Calculated properties

We ran rev-vdW-DF2 on the step in which adsorbed CH3C(C)C(CH)CH2 and adsorbed O react to give adsorbed CH3C(C)C(C)CH2 and adsorbed OH on Ru(10-15) (remark: this method missed its lab check) and found that its E_TS − E_IS, with the reactants adsorbed separately as the initial state is 1.40 eV.

When the step from cyclo[C(CCH2)CHCH(O)CHCHCH]* and O* (initial state) to cyclo[C(CCH)CHCH(O)CHCHCH]* and OH* (final state) on the Mo(111) facet is calculated with optB88-vdW//rev-vdW-DF2 (remark: the same calculation in rev-vdW-DF2 missed its lab check), the E_TS − E_IS, with the reactants adsorbed separately as the initial state is 1.11 eV.

When the reaction Rh(Cp)* + H* → Rh* + CpH* on Rh(111) is calculated with RPBE//rev-vdW-DF2 (remark: the path may rise further; a lower path, on which other bonds change too, may exist; only an estimate, as no saddle converged), the E_TS − E_IS, with the reactants adsorbed separately as the initial state is 1.91 eV.

We ran RPBE//rev-vdW-DF2 on the reaction Me-amd* + O* → CH3NC(CH3)NCH2* + OH* on Ir(111) (Me-amd: N,N'-dimethylacetamidinate) and found that its E_TS − E_IS, with the reactants adsorbed separately as the initial state is 1.38 eV.